Calculated properties

* bare α-Al2O3(0001), N atom (in C6H18N3Zr; bonded to 2 C and Zr) of reacted ZrCp(NMe2)3 (split into C6H18N3Zr (on Al and O) and C5H5 (on Al)), coverage 0.73 per nm²: r²SCAN+rVV10 (remark: other products may be lower) d(N–C) 1.45 Å, d(N–Zr) 2.01 Å, vertical distance above the highest heavy atom of the adsorbate-free surface 2.7 Å
* SiO2(101) (α-cristobalite, single SiOH: 4.9 nm⁻²), N atom (in C6H18HfN3OZn; bonded to 2 C, Zn and Hf) of the adsorbed product of the step Zn-O-H* + Hf(NMe2)4 → Zn-O-Hf(NMe2)3* + HNMe2 (earlier: ZnMe2 binds at O-H and loses Me as CH4, then H2O replaces the grafted group's Me with OH, releasing CH4), coverage 0.61 × 10¹⁴ cm⁻²: r²SCAN+rVV10 (remark: the product may have lower forms) d(N–C) 1.47 Å, d(N–Zn) 2.08 Å, d(N–Hf) 2.17 Å, vertical distance above the highest heavy atom of the adsorbate-free surface 2.7 Å
* hydroxylated (-111) surface of monoclinic HfO2 with 2.3 terminal and 2.3 bridging OH groups per nm², N atom (bonded to 2 C and Si, and to Hf of the surface) of intact adsorbed SiMe3(NMe2), coverage 0.76 × 10¹⁴ cm⁻²: r²SCAN+rVV10 d(N–C) 1.49 Å, d(N–Si) 1.83 Å, N–Hf bond length to the surface 2.52 Å, vertical distance above the highest heavy atom of the adsorbate-free surface 1.0 Å
* Ru(0001) slab with an ordered (2×2) overlayer of O adatoms in threefold hcp positions (¼ monolayer), N atom (bonded to 3 C, and to Ru of the surface) of intact adsorbed NMe3, coverage 0.99 × 10¹⁴ cm⁻²: r²SCAN+rVV10 d(N–C) 1.48 Å, N–Ru bond length to the surface 2.41 Å, vertical distance above the highest heavy atom of the adsorbate-free surface 1.3 Å
* (0001)-oriented β-Si3N4 with surface concentrations of 6.0 × 10¹⁴ NH2/cm² and 6.0 × 10¹⁴ NH/cm², N atom (in C7H14HfN3; bonded to 2 C and Hf; accepting an H bond from N) of the adsorbed product of the step N-Hf(C5H5)(NMe2)2* + N2H4 → N-Hf(C5H5)(NMe2)(NHNH2)* + HNMe2 (earlier: HfCp(NMe2)3 binds at N-H and loses NMe2 as HNMe2), coverage 0.67 × 10¹⁴ cm⁻²: r²SCAN+rVV10 (remark: the product may have lower forms) d(N–C) 1.45 Å, d(N–Hf) 2.08 Å, H···A hydrogen-bond length (accepted from N) 2.25 Å, vertical distance above the highest heavy atom of the adsorbate-free surface 2.6 Å